Computed values

orthorhombic SrFe2NAs [Cmcm, orthorhombic] by HSE06 → calculated band gap 0.00 eV
monoclinic In4Ga2AlAs7 [Cm, monoclinic], neutral V_Ga defect (site 1 of 2), 42-atom simulation cell, with respect to the elemental phases by HSE06 (remark: doubtful: it includes the strain energy of another functional's geometry) → defect formation energy 3.71 eV
tetragonal LiMnPt2Sn2 [P-4m2, tetragonal] by HSE12s → calculated band gap 0.00 eV
trigonal BaAuP [P-3m1, trigonal], neutral V_P defect, 54 atoms/cell by r2SCAN → mean outward shift of the defect site's first shell of neighbours 0.226 Å, largest shift of a host atom 0.226 Å
cubic RhZnSn(110) surface [F-43m, cubic], 4.3-Å-thick slab by HSE06 (remark: doubtful: it includes the strain energy of another functional's geometry) → surface energy 1.06 J/m2
tetragonal Pt5Ni4 [I4/mmm, tetragonal] by r2SCAN → energy of formation -0.09 eV/atom
monoclinic Sn5Te6 [C2/m, monoclinic], Sb_Sn defect (site 1 of 3), 1-in-15 replacement by rVV10 → substitution energy 0.25 eV
monoclinic InAl2As3 [Cc, monoclinic], Ti_Al defect (site 1 of 2), 1-in-12 replacement by HSE06 → calculated gap between filled and empty levels 1.801 eV, net spin moment of the cell 1 μB, largest spin moment on one atom 0.890 μB
monoclinic RhNiSi3Ge [Pm, monoclinic] by r2SCAN → density 6.072 g/cm³, mean distance to the nearest neighbour 2.374 Å, lattice constant a 6.795 Å, lattice constant b 3.943 Å, lattice constant c 6.874 Å, β of the conventional cell 109.0 °
half-Heusler ZrPdGe by MACE-MPA-0+D3(BJ) (machine-learned potential) → volume 18.9 Å³/atom
Cu3Au-type Pt3In, Mg_In defect, 1-in-8 replacement by MACE-MPA-0 (machine-learned potential) → substitution energy -0.76 eV
trigonal ordered Cs0.5Na2.5As [P3m1, trigonal] by HSE06 → median energy of the optical transitions 3.135 eV
tetragonal Sr2RuZnO6 [I4/m, tetragonal], neutral V_Zn defect, 40-atom simulation cell, with respect to the elemental phases by PBEsol → defect formation energy 3.69 eV
orthorhombic yttrium nickelate perovskite(001) surface, 5.1-Å-thick slab by r2SCAN+rVV10 → largest spin moment on one atom 0.835 μB
VMn5Ga4 [P4/mmm], (101) surface, 11.1 Å film by r2SCAN (remark: doubtful) → work function 4.08 eV
orthorhombic ordered Cd0.25Zn0.75Se0.5Te0.5 [Amm2, orthorhombic] by vdW-DF3-opt2 (remark: doubtful: it includes the strain energy of another functional's geometry) → energy of formation -0.48 eV/atom
Mg4La5Al [P4/mmm], (110) surface, 8.2 Å film by BEEF-vdW → density of states within about 0.2 eV of the Fermi level 1.066 states/eV per atom
orthorhombic Rb3TaS2Se2 [Fmm2, orthorhombic] by LDA → hole mass (harmonic mean over directions) 1.159 m_e
NbCoGe [Pnma], (010) surface, 3.7 Å film by PET-OMat-S (machine-learned potential) → surface energy 2.00 J/m2
monoclinic MgRuO4(001) surface [P2_1/c, monoclinic], 10.0-Å-thick slab by LDA → work function 5.73 eV
hexagonal WAl5 [P6_322, hexagonal], Zn_Al defect (site 1 of 3), 1-in-40 replacement by r2SCAN+SOC → density of states within about 0.4 eV of the Fermi level 0.174 states/eV per atom
HfW2C2 [R-3m], Si substituting for C, 1 in 14 by PBEsol → substitution energy 2.68 eV
monoclinic ordered W0.5Mo0.5S0.5Se1.5 [P2_1/m, monoclinic] by PET-OMat-S+D3(BJ) (machine-learned potential) → shear modulus (Hill average) 34.51 GPa, Young's modulus (Hill average) 85.47 GPa, Poisson's ratio (Hill average) 0.238
PrCd2 [P6/mmm], (11-20) surface, 10.2 Å film by PBEsol → surface energy 1.11 J/m2
orthorhombic TiWCoPt [Pmmm, orthorhombic] by r2SCAN → lattice constant a 3.664 Å, lattice constant b 3.862 Å, lattice constant c 3.954 Å
Rb2LiCoCl6 [P-3m1], (11-20) surface, 6.8 Å film by r2SCAN → surface energy 0.21 J/m2
tetragonal Sc5AuCu4(101) surface [P4/mmm, tetragonal], 12.7-Å-thick slab by r2SCAN+D3(BJ) → calculated band gap 0.00 eV
rhombohedral Ta2NbP3(10-10) surface [R32, rhombohedral], 9.9-Å-thick slab by r2SCAN → work function 4.11 eV
rhombohedral Ca2Pd3Zn [R-3m, rhombohedral], neutral V_Zn defect, 24-atom simulation cell, with respect to the elemental phases by SevenNet-l3i5 (machine-learned potential) → defect formation energy 1.54 eV
hexagonal SrCuSb [P6_3/mmc, hexagonal] by BLYP → density of states within about 0.4 eV of the Fermi level 0.146 states/eV per atom
Ag2AuVS4 [I-42m], (100) surface, 5.5 Å film by r2SCAN → ionization energy 6.06 eV
hexagonal HfZr2(10-10) surface [P6/mmm, hexagonal], 4.3-Å-thick slab by HSE06 (remark: doubtful: it includes the strain energy of another functional's geometry) → surface energy 2.07 J/m2